## gas-phase dissociative ionization e⁻ + RuCpH → RuH⁺ + Cp + 2 e⁻
PBE0-D3(BJ)//ωB97X-D3(BJ) results
remark: not checked against measurements; a ground state's spin is unsure
thermochemical threshold at 0 K: 11.87 eV

## layered hexagonal AlN alloyed with Zn and Si (8.33% and 8.33% of the cation sublattice, respectively), flat layers imposed, in-plane lattice fixed to that of wurtzite (0001) at +3% biaxial strain, one Al<sub>40</sub>Zn<sub>4</sub>Si<sub>4</sub>N<sub>48</sub> special quasirandom structure
HSE06 on r2SCAN+rVV10 geometries results
remark: this method missed its lab check
theoretical band gap (counting any defect levels): 4.42 eV

## monoclinic Ga<sub>2</sub>O<sub>3</sub>, Pd at an interstitial site
r2SCAN with HSE06 band edges results
remark: a lower state may be missing; less sure for a partly filled d or f shell; the host's gap may be too narrow
(+2/+1) double donor level above the valence band: 2.08 eV
(+2/+1) double donor level below the conduction band: 2.12 eV
(+1/0) donor level above the valence band: 2.71 eV
(+1/0) donor level below the conduction band: 1.49 eV

## TiI3* ⟶ TiI2* + I* at the Al-terminated (110) facet of γ-phase TiAl
rev-vdW-DF2 results
remark: this method puts whole depositions too far uphill
Δ<sub>r</sub>E for separately adsorbed species: 0.22 eV

## α-cristobalite SiO2(101) with 4.9 single silanols per nm², reaction O-SiH2(NEt2)* + H2O → O-SiH2(OH)* + HNEt2 (co-reactant's ligand exchange; following O-H* + SiH2(NEt2)2 → O-SiH2(NEt2)* + HNEt2; the grafted Si is bonded to one O of the surface), 1.63 nm² cell
HSE06-D3(BJ)//r2SCAN+rVV10 results
remark: not checked against measurements
energy of adsorption before reaction, with negative values for bound states: -0.70 eV
ΔE<sub>rxn</sub> from the separated reactants to the separated products: -0.21 eV
overall reaction energy at the best site found, separated reactants to separated products: -0.45 eV
E<sub>rxn</sub> with the gaseous product still adsorbed, relative to the separated reactants: -1.11 eV
desorption energy of the gas-phase product: 0.90 eV

## β-Si<sub>3</sub>N<sub>4</sub>, pair made of an O substitutional on N and a P substitutional on Si, charge -1, spin 1/2, on the N site with 3 Si at a mean 1.73 Å, about C1 symmetry, nucleus: O with 2 Si at 1.63 Å, part of the defect, 3.57 Å from the atom with the most spin
DD-PBE0 on HSE06 geometries results
remark: this charge is never the stable one
isotropic ¹⁷O HFCC: -0.73 MHz
anisotropic ¹⁷O hyperfine coupling constant b (A∥ = a + 2b): -0.20 MHz
¹⁷O quadrupole coupling constant: -5.71 MHz
spin density integrated over the atom's Voronoi cell: 0.001 electrons

## N adatoms on the mixed Ru–Si-terminated (110) surface of CsCl-type RuSi, slab area 0.97 × 10⁻¹⁴ cm² per cell
RPBE//rev-vdW-DF2 results
remark: not checked against measurements; lies above a mixture of thinner and denser layers in rev-vdW-DF2
average formation energy per adsorbate at a coverage of 4.1 nm⁻², relative to gas-phase N<sub>2</sub>: 0.46 eV

## the gas-phase reaction Ru(EtCp)Me(CO)2 + NH3 → Ru(EtCp)(NH2)(CO)2 + CH4
PBE0-D3(BJ) results
remark: not checked against measurements; the barrier from the reactants' complex may be much higher
ΔH‡ (298 K), one step, relative to separated reactants: 219.6 kJ mol⁻¹
single-step activation entropy from isolated reactants at T = 298 K, p = 1 bar: -141 J/(mol K)

## 2H-MoS<sub>2</sub> (P6<sub>3</sub>/mmc, #194), C substitutional on Mo, dopant-favourable growth limit, (Δμ_C, Δμ_Mo) = (0, -2.97) eV with respect to the elements
r2SCAN+rVV10 with HSE06 band edges results
remark: the defect may not keep this charge in a larger cell; not checked against measurements
formation energy (charge +2, Fermi level at VBM): 5.75 eV

## product complex of the gas-phase protolysis Rh(Me-amd)(CO)2 + HCl → RhCl(CO)2 + HMe-amd, singlet; HMe-amd: N,N'-dimethylacetamidine, Me-amd: N,N'-dimethylacetamidinate
ωB97X-D3(BJ) results
ΔS(298 K, 1 bar) relative to separated reactants: -141.1 J/(mol K)
sum of Hirshfeld charges on the atoms of the first reactant: 0.27 e

## decomposition of surface-bound CH<sub>3</sub>O to surface-bound CH<sub>3</sub> and oxygen adatom on Mo(110)
optB88-vdW//rev-vdW-DF2 results
remark: not checked against measurements
Δ<sub>r</sub>E for separately adsorbed species: -1.44 eV

## NH<sub>3</sub> adsorbate on the Ni/Si-terminated NiSi(111) facet
detailed balance with unit sticking on rev-vdW-DF2 results
remark: this method missed its lab check on binding energies
base-10 logarithm of the desorption rate constant in s⁻¹ at 200 °C: 4.2
base-10 logarithm of the desorption rate constant in s⁻¹ at 300 °C: 6.1
base-10 logarithm of the desorption rate constant in s⁻¹ at 400 °C: 7.5

## InGaZnO<sub>4</sub> (P2/m, #10), pair made of a Zn-on-Ga antisite and a Zn-on-Ga antisite, cation-ordered phase, lowest-total-energy configuration at each defect charge
HSEsol results
remark: not checked against measurements
relaxation volume in charge state 0: 5.5 Å3

## the gas-phase dissociation Sn(NH2)4⁺ → Sn(NH2)3⁺ + NH2
ωB97M-V//ωB97X-D3(BJ) results
remark: not checked against measurements; a structure keeps a stray imaginary mode
dissociation energy at 0 K: 1.28 eV

## amorphous InGaZnO_x (In/Ga/Zn molar ratio 3/1/1), O atom (bonded to 2 In and 1 Ga at 1.90 to 2.10 Å), non-defective cell, melt-quench realization 4
r2SCAN with semicore states results
remark: such values missed their lab check; a learned potential made the glass
¹⁷O quadrupole coupling C_Q (eQV_zz/h): 4.38 MHz

## Ge (Fd-3m) with Si on 3.12% of the Ge sites (1.4×10²¹ cm⁻³), periodic array of neutral dopants, at the undoped r2SCAN lattice, no spin-orbit coupling, conduction band edge taken at L
TASK on r2SCAN geometries results
remark: not checked against measurements
Ω<sub>cell</sub> × rms electron–dopant matrix element M<sub>kk</sub>′ for k and k′ 1.11 Å⁻¹ apart at 0.03 eV from the band edge: 28 eV Å³

## NH<sub>2</sub>/NH<sub>3</sub>-terminated AlN(0001), with NH<sub>2</sub> on 3/4 and NH<sub>3</sub> on 1/4 of the topmost Al atoms, reaction N-H* + Ru(EtCp)(NC4H4) → N-Ru(EtCp)* + pyrrole (Ru(EtCp)(NC4H4) = (ethylcyclopentadienyl)(pyrrolyl)ruthenium), supercell area 1.00 nm², p<sub>gas</sub> = 10 Pa
transition-state theory on r2SCAN+rVV10 results
remark: not checked against measurements; other bonds change too; the polar slab has an unscreened field
E<sub>A</sub> (Arrhenius) for volatile product desorption at 250 °C: 0.47 eV
log10 of the product desorption prefactor in s⁻¹ (250 °C): 15.8
log10 k<sub>des</sub> (k<sub>des</sub> in s⁻¹) for the gaseous product at 250 °C: 11.2

## alpha-Al2O3 (R-3c), C on Al's site next to a vacancy of Al, charge +2, spin 2, about C1 symmetry, nucleus: Al with 6 O at 1.82 to 2.05 Å, 1.89 Å from the atom with the most spin
DD-PBE0 on HSE06 geometries results
remark: the ground state is unsure; the isotropic part lacks core polarization
isotropic hyperfine parameter a for ²⁷Al: -6.60 MHz
²⁷Al anisotropic hyperfine constant b (A∥ = a + 2b): 0.29 MHz

## aluminum interstitial in amorphous Na<sub>2</sub>Si<sub>2</sub>O<sub>5</sub>, charge: 0, configurational average over supercells
PBEsol on r2SCAN geometries results
remark: not checked against measurements; a learned potential made the glass; charge or spin leaves the guest in some cells; a saddle is unconfirmed; a lower path may be missing
barrier for 10 Å migration out of its deepest site: 3.67 eV

## Te-I, Ta at an interstitial site
HSE results
remark: a lower state may be missing; a charge may not be stable; a further charge may be stable; this method missed its lab check
highest stable charge state: 3 e

## a-Ga-Zn-O (cation ratio Ga:Zn = 1:2), O atom (bonded to 4 Zn at 1.94 to 2.06 Å), non-defective cell, melt-quench realization 2
HSE06 on r2SCAN geometries results
remark: such values missed their lab check; a learned potential made the glass
¹⁷O quadrupole coupling C_Q (eQV_zz/h): -2.37 MHz

## polar orthorhombic (Pca21) ZrO2 with Gd on 6.25% of the cation sites and compensating vacancies on 1.56% of the O sites, clamped to the polar phase's (001) plane at +3% biaxial strain, in its own lowest orientation, one quasi-random Zr30Gd2O63 cell
r2SCAN+rVV10 results
remark: not checked against measurements
shortest lattice parameter of the pseudocubic cell: 4.994 Å
intermediate pseudocubic lattice parameter: 5.240 Å
largest pseudocubic lattice parameter: 5.435 Å

## Cu2HfIn (Fm-3m), (001) top surface, current along [110], single crystal with fully diffuse surfaces
r2SCAN + a Boltzmann size-effect model results
remark: not checked against measurements; its bulk resistivity comes from a calculation that missed its lab check
line resistivity at 295 K (5 nm CD, aspect ratio 1): 40.5 uOhm cm
line resistivity at 295 K (10 nm CD, aspect ratio 1): 25.9 uOhm cm
line resistivity at 295 K (20 nm CD, aspect ratio 1): 18.8 uOhm cm

## hydroxylated wurtzite ZnO(0001), with 5.6 bridging OH per nm², Zn atom (in C2H5O3Zn; bonded to O, and to 2 O of the surface) of the adsorbed product of the step O-ZnEt* + O3 → O-Zn(OOOEt)* (earlier: ZnEt2 binds at O-H and loses Et as C2H6), coverage 0.92 per nm²
r2SCAN on r2SCAN+rVV10 geometries results
remark: the slab has an unscreened polarization field; the product may have lower forms
ground-state q<sub>Bader</sub>(Zn): 1.23 e
Zn Bader charge (core-hole state, incl. hole charge): 1.77 e
Bader electron gain ΔN of the adsorbate in response to core ionization (overestimates the transferred charge): 0.29